Calculated properties

- Ir4La2GeSb3 (P-4m2): r2SCAN quadrupole coupling size (Ge) 28.4 MHz, highest NQR line (Ge) 4.73 MHz
- TcRb2I5Br (I4mm): r²SCAN+rVV10 quadrupole coupling size (Tc) 4.49 MHz, highest NQR line (Tc) 0.748 MHz, field gradient Vzz (Br) 30.0 ×10²¹ V/m², field gradient's asymmetry (Br) 0.00, quadrupole coupling size (Br) 224 MHz, highest NQR line (Br) 112 MHz